DFT results

Within r²SCAN+rVV10, a vacuum-separated Hf0.5Zr0.5O2 (001) slab containing 12 cation planes and constructed from the non-centrosymmetric orthorhombic structure (space group Pca2_1) (polar axis: c, ordering: alternate Hf and Zr planes, cell area: 26 Å², adsorbed per face: 2 H2O/cell, positive-to-negative face transfer: 1 H⁺/cell) (remark: not checked against measurements; sensitive to the arrangement of H; the k-mesh can miss a band edge) is found to have a χ (bulk CBM, P⁺ surface) of 1.66 eV and a bulk-based EA of the negatively polarized surface of 0.65 eV.